First-principles data

Formula	Space group	Case	Method	Remark	Result
Ta2N	P-31m	Li on Ta's site	RPBE on r²SCAN geometries	not checked against measurements	solution energy (against bulk Li and bulk Ta) 0.78 eV
reaction Mo(CO)6* → Mo(CO)5* + CO* on Si-terminated tetragonal MoSi2(112) precovered with 2.4 Cl per nm²	-	1.65 nm² surface supercell	harmonic transition-state theory on r²SCAN+rVV10//rev-vdW-DF2	the same calculation in rev-vdW-DF2 missed its lab check on clean surfaces' barriers	log10 of the forward rate constant in s⁻¹ (200 °C) 5.0; log10 of the forward rate constant in s⁻¹ (300 °C) 5.9; log10 of the forward rate constant in s⁻¹ (400 °C) 6.6; log10 of the backward rate constant in s⁻¹ (300 °C, per site at unit coverages) 0.2; log10 of the reaction probability per collision from the gas (300 °C, if the layer doesn't block it) -6.0
pristine (010) facet of Pnma NiSi (smallest lattice constant b)	-	surface Ni atom (bonded to 4 Si, and to Cl of the adsorbate; 0.3 Å above the adsorbate-free surface's top heavy atom) beside intact adsorbed HfCl4, θ = 0.89 nm⁻²	r²SCAN ΔSCF on r²SCAN+rVV10 geometries	its lab check passed, but had no case like this; the thin slab distorts; the surface is metastable, as it has a lower form	core-level Ni 2p3/2 binding-energy shift (relative to the substrate's own line) -0.84 eV; initial-state part of the Ni 2p3/2 shift (relative to the substrate's own line) -0.79 eV; final-state (screening) part of the Ni 2p3/2 shift (relative to the substrate's own line) -0.05 eV
SiH2I2 adsorbed on hydroxylated bixbyite Y2O3(111), with 3.1 bridging OH per nm²	-	coverage 0.52 per nm², reacted: split into SiH2 (on O) and 2 × I (on Y), 2 I-Si bonds opened	r²SCAN+rVV10	not checked against measurements; other products may be lower	reactive adsorption energy from the gas (negative if exothermic) -5.05 eV
clean TiN (100) facet	-	reaction WF6 → WF5* + F*, 1.16 nm² surface unit cell	r²SCAN+rVV10	this method missed its lab check on barriers; the path was followed in a higher electronic state	activation barrier (from the adsorbed state) 0.54 eV; transition-state energy (relative to the separated reactants) -3.12 eV
gas-phase reaction B(OtBu)3 + HF → BF(OtBu)2 + tBuOH	-	-	transition-state theory on PBE0-D3(BJ)	not checked against measurements; the barrier from the reactants' complex may be much higher	log10 of the rate per molecule in s⁻¹ under 100 Pa of the co-reactant (200 °C) -4.5; log10 of the rate per molecule in s⁻¹ under 100 Pa of the co-reactant (300 °C) -3.2; log10 of the rate per molecule in s⁻¹ under 100 Pa of the co-reactant (400 °C) -2.3
gaseous SeCl2⁺	-	doublet, cation of: selenium dichloride	ωB97X-D3(BJ)	-	Se-Cl distance (center to ligand) 2.060 Å; Cl-Se-Cl angle 103 degrees
dissociative attachment process e + MoCl4(NH2) → Cl + MoCl3(NH2)⁻ in the gas phase	-	-	ωB97M-V//ωB97X-D3(BJ)	not checked against measurements	thermochemical threshold energy at 0 K -0.18 eV
the gas-phase reaction Ru(chd)(CO)2 + B(OH)(OSiH3)2 → RuH(OB(OSiH3)2)(chd)(CO)2	-	second reactant: a molecular model of boron's hydroxyl; surface modeled: silica; chd: 1,3-cyclohexadiene	ωB97X-D3(BJ)	-	activation entropy at 298 K and 1 bar (from separated reactants, singlet path) -190.0 J/(mol K); zero-point contribution to the activation enthalpy (from separated reactants, singlet path) -10.1 kJ/mol
gas-phase dissociation Si(OMe)(OEt)⁻ → Si(OMe) + OEt⁻	-	-	ωB97M-V//ωB97X-D3(BJ)	not checked against measurements; more diffuse functions might bind the anion more; the ion is at best metastable	dissociation energy at 0 K 2.91 eV
α-quartz SiO2	P3221	Si self-interstitial, charge +3, spin 1/2, about C1 symmetry, nucleus: O with 3 Si at 1.71 to 1.77 Å, 1.77 Å from the atom with the most spin	DD-PBE0 on HSE06 geometries	this charge is never the stable one	isotropic ¹⁷O hyperfine coupling a -78.1 MHz; axial ¹⁷O hyperfine coupling b (A∥ = a + 2b) -10.4 MHz; quadrupole coupling eQVzz/h of ¹⁷O 6.00 MHz; net spin on the atom (in its Voronoi cell) 0.067 electrons
IrSi	Pnma	substitutional Si on the Ir sublattice paired with a single Ir vacancy	DFT-r2SCAN	this method missed its lab check on diffusion in compounds; the perfect crystal would probably distort at 0 K; the crystal distorts easily, so it may depend on the cell; may not be converged with the cell's size	effective formation energy (stoichiometric crystal at 300 °C) 5.11 eV
coincidence interface of Ru(0001) with two sheets of graphene	-	coincidence lattice of 13:16 surface meshes, azimuthal rotation 13.9°, graphene strained by -1% and -1%	RPBE+D4	not checked against measurements; an idealized interface; a lower structure may exist; its dispersion energy is unsure	work of cleaving inside the Ru, leaving its interfacial layer attached 6.88 J/m²
gas-phase reaction In(tBu)Cl2 → InHCl2 + Me2C=CH2	-	-	CCSD(T)//PBE0-D3(BJ)	not checked against measurements	activation enthalpy at 298 K (one step) 212.9 kJ/mol
gas-phase reaction AlMe2(nBu) → AlMe2 + nBu	-	-	PBE0-D3(BJ)	not checked against measurements	bond dissociation enthalpy at 298 K 313.8 kJ/mol; reaction entropy at 298 K and 1 bar 194 J/(mol K)
anatase (TiO2)	-	interstitial P atom	DD-RSH-CAM	this charge state isn't settled	distance from the P atom to its nearest neighbour, O (charge +5) 1.56 Å; distance from the P atom to its nearest neighbour, O (charge +4) 1.56 Å
SiF(CH3)3 adsorbed on the Pt(111) surface	-	-	optB88-vdW//rev-vdW-DF2	the same calculation in rev-vdW-DF2 missed its lab check	adsorption energy (negative if bound) -0.59 eV; formation energy (against CH4(g), SiH4(g), HF(g) and H2(g)) -1.36 eV
OH-terminated amorphous HfO2 (6.7 OH nm⁻²)	-	reaction O-H* + benzaldehyde → O-(benzaldehyde·H)*, 1.19 nm² surface unit cell	optB88-vdW//r²SCAN+rVV10	r2SCAN+rVV10 missed its lab check on barriers; one patch of a glass that a learned potential made	activation barrier (from the adsorbed state) 1.13 eV; transition-state energy (relative to the separated reactants) -0.28 eV
bulk Co crystal	P63/mmc	etch reaction Co(s) + CO(g) → Co(CO)(g)	r²SCAN+rVV10	-	overall reaction energy per atom removed 3.22 eV
the reaction MoCl5* + H* → MoCl4* + HCl* on Mo/N-terminated β-Mo2N(001)	-	-	harmonic transition-state theory on r²SCAN+rVV10//rev-vdW-DF2	the same calculation in rev-vdW-DF2 missed its lab check on barriers; may include the slab's own magnetism; only an estimate, as no saddle converged; further bonds break past the saddle	log10 of the forward rate constant in s⁻¹ (200 °C, per site at unit coverages) -6.5; log10 of the forward rate constant in s⁻¹ (300 °C, per site at unit coverages) -2.8; log10 of the forward rate constant in s⁻¹ (400 °C, per site at unit coverages) -0.1; log10 of the backward rate constant in s⁻¹ (300 °C, per site at unit coverages) 4.4
non-crystalline In–Ga–Zn oxide with [In]:[Ga]:[Zn] = 1:2:1	-	O atom (bonded to 1 In, 1 Ga and 1 Zn; 2.87 Å from the defect) at an O vacancy holding one H (charge -1; as H on metal; the missing O was bonded to 1 In and 2 Ga; nearest metals In at 1.6 Å, Ga at 1.7 Å, Ga at 2.0 Å, Zn at 3.4 Å and In at 3.8 Å)	DFT-r2SCAN	such values missed their lab check; a learned potential made the glass; metals trap two of the electrons, and in HSE06 such forms are almost never as stable as charge +1	quadrupole coupling C_Q of ¹⁷O 6.10 MHz; field-gradient asymmetry η 0.27
clean (0001) surface of ruthenium	-	reaction Ru(tmm)(CO)3 → C7H5O3Ru* + H* (by C-H scission; Ru(tmm)(CO)3 = tricarbonyl(trimethylenemethane)ruthenium) at a full inhibitor layer of methanethiol (bound by MeSH → CH3S* + ½ H2; 6.3 per nm²), 1.57 nm² surface unit cell	optB88-vdW//r²SCAN+rVV10	not checked against measurements; an unconfirmed saddle; the inhibitors move aside, over an unknown barrier	transition-state energy (relative to the separated reactants) 1.94 eV; activation barrier (from the adsorbed state) 2.35 eV; shift of the transition-state energy by the inhibitor (inhibited less uninhibited surface, each at its best site) 4.67 eV
CsCl-type NiAl(110) / Ta-terminated rock-salt TaN(111) (15 atomic planes) / CsCl-type NiAl(110) junction	-	bottom-up layer order, 8:11:8 surface meshes in the common cell, largest strain 2.4%, in-plane misorientation of close-packed rows 8° between layers 1 and 2 and 8° between layers 2 and 3	DFT-PBEsol	the same calculation in r2SCAN missed its lab check; an idealized interface; a layer is distorted or partly rebuilt; a lower structure may exist	work of adhesion (between the TaN and the upper NiAl) 4.20 J/m²
SiI3CH3 adsorbed on Si-terminated ZrSi2(021) (axes c < a < b)	-	-	RPBE//rev-vdW-DF2	the same calculation in rev-vdW-DF2 missed its lab check	adsorption energy (negative if bound) 0.60 eV; formation energy (against CH4(g), SiH4(g), HI(g) and H2(g)) -0.98 eV
dissociative electron attachment to gas-phase NI2 yielding I⁻ and NI	-	-	B2GP-PLYP-D3(BJ)//ωB97X-D3(BJ)	not checked against measurements	thermochemical threshold energy at 0 K -1.64 eV
reaction in which Cl2 oxidizes the Si-Si bond of the silicon model cluster Si(SiH3)F2-SiH3 in water	-	with 3 extra water molecules treated explicitly, 1 mol L⁻¹ etchant, oxidation via a multistep mechanism	r²SCAN-D4/SMD//B3LYP-D4	this method missed its lab check; the change with temperature is unreliable	log10 of the Eyring rate per bond in s⁻¹ (80 °C, 1 mol/L of etchant) 1.6
the gas-phase dissociative ionization e⁻ + HfH(NMe2)2 → HfH(NMe2) + NMe2⁺ + 2 e⁻	-	-	ωB97M-V//ωB97X-D3(BJ)	not checked against measurements; the spin-orbit correction may lower a closed shell slightly too much; a ground state's spin is unsure; the ion is taken intact, though it has a lower isomer	thermochemical threshold energy at 0 K 12.75 eV
process HNiPr2(g) + e⁻ → NiPr2⁺(g, rearranged) + H(g) + 2e⁻	-	parent molecule: diisopropylamine	PBE0-D3(BJ)//ωB97X-D3(BJ)	-	thermochemical threshold energy at 0 K 8.97 eV
fluorinated rutile SnO2(110) slab with 9.3 surface F per nm²	-	reaction SnCl2* + F* + HCl(g) → SnCl3* + HF(g) at a top Sn atom (originally bonded to 5 O and 1 F), surface unit cell of 1.29 nm²	r²SCAN+rVV10	not checked against measurements; a state may be metastable; sensitive to the slab's thickness	reaction energy of the ligand's uptake -0.05 eV
F segregated at the Σ9 (221)[1-10] symmetric tilt grain boundary in fcc Rh	-	areal solute density 1/0.87 nm⁻²	RPBE	only its sign in r2SCAN was checked against measurements	Rice-Wang change in the work of separation per solute atom (negative if embrittling) (solute left where the cleavage finds it) -2.06 eV
one Hf atom on free-standing monolayer 1T-ZrS2 with one S vacancy in the upper face	-	-	HSE06+rVV10 on r²SCAN+rVV10 geometries	the same calculation in r2SCAN+rVV10 missed its lab check; a lower state that displaces an atom of the sheet isn't counted; a site away from the opening is lower	binding energy (at its deepest site, against the free atom, positive if bound) 5.91 eV; energy relative to an adatom on the pristine sheet (at its deepest site) -0.52 eV
a-Ga2O3	-	O atom (neighbours Ga at 1.83 Å (which has 3 O), Ga at 1.85 Å (4 O), Ga at 1.85 Å (4 O); 3.69 Å from the defect) at an O vacancy holding one H (charge 0; as H on metal; the missing O was bonded to 3 Ga; nearest metals Ga at 1.7 Å, Ga at 1.8 Å, Ga at 2.4 Å, Ga at 3.0 Å and Ga at 3.2 Å)	DFT-r2SCAN	not checked against measurements; a learned potential made the glass; this form is never the stable one in HSE06	isotropic ¹⁷O hyperfine coupling -51.8 MHz; principal ¹⁷O hyperfine value (smallest in size) -35.5 MHz; principal ¹⁷O hyperfine value (middle in size) -35.8 MHz; principal ¹⁷O hyperfine value (largest in size) -84.0 MHz